Si(100)-(2×1) with H-Si-Si-H dimers versus OH-terminated amorphous SiO$_{2}$ (4.1 groups/nm²), initial uptake of Si2Cl6 after the inhibitor (dimethylamino)trimethylsilane (100 Pa; a full layer wherever it stays), 10 Pa precursor partial pressure by transition-state theory on HSE06-D3(BJ)//r²SCAN+rVV10 (no better than guessing on published processes) (remark: r2SCAN+rVV10 missed its lab check on sticking probabilities; first steps on ideal surfaces, not a film's selectivity; one patch of a glass that a learned potential made; the limits are for a further step that takes 1 s or no time; the slab has a lower form; this approach missed its lab check on selectivity) => log10(uptake rate on H-terminated Si / uptake rate on SiO$_{2}$) at 250 °C (lower bound) 5.3, upper bound of log₁₀ of the uptake rate on hydrogen-terminated silicon relative to SiO$_{2}$ at 250 °C 8.4